First-principles data

harmonic transition-state theory on rev-vdW-DF2 run on the reaction CCHCCHCH(C)O* → CCHCCCH(C)O* + H* on Ru(10-15) (remark: this method missed its lab check on barriers) finished: log10 of the forward rate constant in s⁻¹ (200 °C) = 6.4, log10 of the forward rate constant in s⁻¹ (300 °C) = 7.8, log10 of the forward rate constant in s⁻¹ (400 °C) = 8.7, log10 of the backward rate constant in s⁻¹ (300 °C, per site at unit coverages) = 6.4